With r²SCAN+rVV10, we obtain for a shorted capacitor of polar (Pca21) ZrO2 (001) between W(110) electrodes (4 cation planes thick, bcc W strained to fit the film, abrupt single-domain model, polarization counted from cubic fluorite) (remark: not checked against measurements) a mean out-of-plane polar cation–anion displacement δ<sub>z</sub> in the bulk crystal of 0.29 Å.
Calculations on a short-circuited Al(001)/KNbO<sub>3</sub>(001)/Al(001) capacitor with a tetragonal P4mm film (16 cation planes thick, ending in NbO2 below and KO above, fcc Al strained to fit the film, abrupt single-domain model, polarized away from the top interface) with r²SCAN+rVV10 (remark: not checked against measurements) yield a mean out-of-plane polar cation–anion displacement δ<sub>z</sub> in the bulk crystal of 0.14 Å.
Calculations on a shorted metal-ferroelectric-metal structure of Pca2_1 Hf<sub>0.5</sub>Zr<sub>0.5</sub>O<sub>2</sub>(001) with Mo(111) as top and bottom electrodes (thickness 8 cation planes, chemically ordered alloy, bcc-Mo strained in plane to the ferroelectric, atomically sharp interfaces, monodomain, polarization with respect to the cubic fluorite phase) with r²SCAN+rVV10 (remark: not checked against measurements) yield a mean out-of-plane polar cation–anion displacement δ<sub>z</sub> in the bulk crystal of 0.29 Å.
With r²SCAN+rVV10, we obtain for a shorted capacitor of polar (Pca21) Hf0.5Zr0.5O2 (001) between Si-ended CoSi2(001) electrodes (8 cation planes thick, ordered alloy, fluorite-type CoSi2 strained to fit the film, abrupt single-domain model, polarization counted from cubic fluorite) (remark: not checked against measurements) a mean out-of-plane polar cation–anion displacement δ<sub>z</sub> in the bulk crystal of 0.29 Å.